Simulation summary

Task: estimate the QSGW result for scheelite-type strontium tungstate (with r2SCAN cell and atomic positions).
Answer: computed lowest direct bandgap 8.24 eV

Q: What does revTPSS give for Heusler Ni2ZrAl?
A: The magnetization M is 0.0 μB/atom.